[r²SCAN] interstitial H₂ molecule in a-InZnO with In:Zn = 1:1, mean over sites beside voids, Fermi level at the conduction band minimum, against H2 gas (remark: a learned potential made the glass; not checked against measurements): ΔEf of undissociated H₂ in the 0 charge state = 0.18 eV